First-principles data

Within r²SCAN, Cu<sub>4</sub>P<sub>3</sub>Se<sub>4</sub> (P-1) is found to have a largest ω<sub>LO</sub> among the polar modes of 457 1/cm.
AlCuIn<sub>4</sub>Se<sub>8</sub> (P-42m) was studied in r2SCAN and r2SCAN+rVV10, where its largest ω<sub>LO</sub> among the polar modes equals 372 1/cm.
potassium fluoroboratoberyllate (KBe<sub>2</sub>(BO<sub>3</sub>)F<sub>2</sub>) (R32) was studied in r²SCAN, where its largest ω<sub>LO</sub> among the polar modes equals 1412 1/cm.
Within r²SCAN, YOS (Cmce) is found to have a largest ω<sub>LO</sub> among the polar modes of 554 1/cm.
Within r²SCAN, Cu<sub>2</sub>GaO<sub>4</sub>Sc (P-3m1) is found to have a largest ω<sub>LO</sub> among the polar modes of 762 1/cm.
Within r2SCAN and r2SCAN+rVV10, Ca<sub>2</sub>SnTe<sub>3</sub> (Immm) is found to have a largest ω<sub>LO</sub> among the polar modes of 208 1/cm.
Ni3(PO4)2·8H2O (C2/m) was studied in r2SCAN+U+rVV10 and HSE06, where its largest ω<sub>LO</sub> among the polar modes equals 3528 1/cm.
Rb3PbCl5 (Pnma) was studied in r2SCAN and r2SCAN+rVV10, where its largest ω<sub>LO</sub> among the polar modes equals 225 1/cm.
La<sub>4</sub>O<sub>9</sub>Sr<sub>3</sub> (Cc) was studied in r²SCAN, where its largest ω<sub>LO</sub> among the polar modes equals 542 1/cm.
Within r2SCAN+U and HSE06, krausite (KFe(SO<sub>4</sub>)<sub>2</sub>·H<sub>2</sub>O) is found to have a largest ω<sub>LO</sub> among the polar modes of 3574 1/cm.
Within r2SCAN and r2SCAN+rVV10, MgCdSeS (R3m) is found to have a largest ω<sub>LO</sub> among the polar modes of 356 1/cm.
FeOSSr (P2<sub>1</sub>/m) was studied in r2SCAN and HSE06, where its largest ω<sub>LO</sub> among the polar modes equals 490 1/cm.
B<sub>5</sub>F<sub>3</sub>O<sub>7</sub>Pb (Cmc2<sub>1</sub>) was studied in r²SCAN, where its largest ω<sub>LO</sub> among the polar modes equals 1479 1/cm.
Within r2SCAN and r2SCAN+rVV10, Sr2P7I (P213) is found to have a largest ω<sub>LO</sub> among the polar modes of 465 1/cm.
CuN<sub>2</sub>Nb (R-3m) was studied in r²SCAN, where its largest ω<sub>LO</sub> among the polar modes equals 685 1/cm.
Within r²SCAN, Zr7O11N2 (P1) is found to have a largest ω<sub>LO</sub> among the polar modes of 784 1/cm.
F<sub>5</sub>GeSb (P1) was studied in r2SCAN and r2SCAN+rVV10, where its largest ω<sub>LO</sub> among the polar modes equals 613 1/cm.
Li2ZrTeO6 (R3) was studied in r²SCAN, where its largest ω<sub>LO</sub> among the polar modes equals 831 1/cm.
Mo<sub>2</sub>O<sub>16</sub>P<sub>4</sub>Sr (P2<sub>1</sub>/c) was studied in r2SCAN+U and HSE06, where its largest ω<sub>LO</sub> among the polar modes equals 1271 1/cm.
MgO<sub>8</sub>V<sub>4</sub> (C2) was studied in r2SCAN+U and HSE06, where its largest ω<sub>LO</sub> among the polar modes equals 756 1/cm.
Within r²SCAN, AsOSrZn (P-3m1) is found to have a largest ω<sub>LO</sub> among the polar modes of 491 1/cm.
Within r2SCAN and r2SCAN+rVV10, α-beryllium diiodide (Ibam) is found to have a largest ω<sub>LO</sub> among the polar modes of 480 1/cm.
Nd<sub>2</sub>NiO<sub>4</sub> (Cmce) was studied in r2SCAN+U and HSE06, where its largest ω<sub>LO</sub> among the polar modes equals 706 1/cm.
Within r²SCAN, CaAgScS3 (P21/m) is found to have a largest ω<sub>LO</sub> among the polar modes of 349 1/cm.